r²SCAN+rVV10 run on orthorhombic MoSi6Zr2 (space group C222) (remark: doubtful: it includes the strain energy of another functional's geometry) finished: ΔHf = -0.5 eV per atom
r2SCAN meta-GGA run on Ta3ZrN4 (space group P-6m2) finished: ΔHf = -1.4 eV per atom
GGA-PBEsol run on trigonal S4Se6Ti2W3 (space group P3m1) (remark: doubtful: it includes the strain energy of another functional's geometry) finished: ΔHf = -0.7 eV per atom
GGA-PBEsol run on monoclinic CaCu2SSe (space group C2/m) finished: ΔHf = -0.9 eV per atom
HSE06+D3(BJ) run on tetragonal Nb3Se2Ta (space group P4mm) finished: ΔHf = -0.7 eV per atom
DFT-LDA run on monoclinic Cd3K6O (space group C2/m) finished: ΔHf = -0.4 eV per atom
r2SCAN meta-GGA run on tetragonal PbS4Si (space group I-4) finished: ΔHf = -0.5 eV per atom
optB88-vdW run on Zr2Ir3Al2 (space group R-3m) (remark: doubtful: it includes the strain energy of another functional's geometry) finished: ΔHf = -0.9 eV per atom
optB88-vdW run on orthorhombic NbRu3 (space group Pmm2) finished: ΔHf = -0.1 eV per atom
HSE06 hybrid DFT run on Li5AgSb2O8 (space group P-4) finished: ΔHf = -1.5 eV per atom
DFT-LDA run on triclinic Cs2SSe4Ta2Te (space group P1) (remark: doubtful: it includes the strain energy of another functional's geometry) finished: ΔHf = -1.0 eV per atom
DFT-LDA run on tetragonal AgBiGa2Te2 (space group I-4m2) finished: ΔHf = -0.1 eV per atom